Calculated properties

Task: estimate the DFT-r2SCAN result for orthorhombic YCrO₃ ((100) in-plane biaxial strain of +2%) (remark: not the ground state; doubtful: the k-points may have missed a band edge, or a crossing of bands).
Answer: mean electron mass 1.63 electron masses

Q: What does DFT-PBEsol give for Sr2LaNbO6 in Pmm2 (-3% biaxial strain in the (001) plane)?
A: The mean electron mass is 0.54 electron masses.

Task: estimate the DFT-PBEsol result for Ba3SrTa2O9 in P-3m1 (-2% biaxial strain in the (11-20) plane).
Answer: mean electron mass 0.65 electron masses

Task: estimate the DFT-PBE result for La4N2S3 in Pnnm.
Answer: mean electron mass 0.96 electron masses

Q: What does GFN1-xTB (tight binding) give for hexagonal ordered W₀.₂₅Mo₀.₇₅S₂ in P-6m2 ((0001) in-plane biaxial strain of -0.5%) (remark: doubtful: it relaxed to a cell whose proportions differ from the given one's by over 8%)?
A: The mean electron mass is 0.94 electron masses.

Task: estimate the DFT (LDA) result for monoclinic GeSiAs₂O in Cc ((100) in-plane biaxial strain of -2.4%).
Answer: mean electron mass 0.31 electron masses

Q: What does DFT (LDA) give for orthorhombic Si₂N₂O in Cmc2₁ (under uniaxial strain of +1% in the [100] direction)?
A: The mean electron mass is 0.62 electron masses.

Q: What does PBE+D3(BJ) give for monoclinic LuNbP₂I₂ in Pm ((100) in-plane biaxial strain of +4.5%) (remark: doubtful)?
A: The mean electron mass is 1.10 electron masses.

Task: estimate the DFT-PBE result for tetragonal InNbO₄ in P-4m2.
Answer: mean electron mass 0.69 electron masses

Q: What does DFT-PBEsol give for Sr2Pb2ZrSnTi2O12 in I4mm (remark: doubtful)?
A: The mean electron mass is 0.72 electron masses.

Task: estimate the DFT-PBE result for rhombohedral InGaO₃ in R32.
Answer: mean electron mass 0.18 electron masses

Task: estimate the WC result for CaC2-type BaO₂ (under uniaxial strain of +1% in the [100] direction).
Answer: mean electron mass 0.55 electron masses

Q: What does GLLB-SC give for SrH2 in Pnma (on the lattice of BaH2)?
A: The mean electron mass is 0.68 electron masses.

Task: estimate the vdW-DF-C09 result for Ba2ZrSnO6 in P4/mmm.
Answer: mean electron mass 0.38 electron masses

Task: estimate the GLLB-SC result for NaBiF6 in Fm-3m (remark: doubtful: the pseudopotential, basis or grid may have caused an error).
Answer: mean electron mass 5.26 electron masses

Task: estimate the SCAN result for monoclinic LaLuTa₂O₈ in P2.
Answer: mean electron mass 1.83 electron masses